Calculated properties

| crystal | symmetry | system | method | VBM depth below vacuum [eV] |
|---|---|---|---|---|
| ordered Hf<sub>0.5</sub>Ti<sub>0.5</sub>O<sub>2</sub> | P-42<sub>1</sub>m, tetragonal | (100) surface, 9.5 Å thick layer | HSEsol | 8.74 |
| 1T-SnSe2 | P-3m1 | sheet, 4 layers | MS2 | 6.06 |
| ordered Mg<sub>0.5</sub>Zn<sub>0.5</sub>Te | P3m1, trigonal | (11-20) surface, 8.8 Å thick layer | HSE06@PBE | 6.08 |
| α-calcium hydride | - | (010) surface, 3.5 Å thick layer | PBE0@PBE | 6.15 |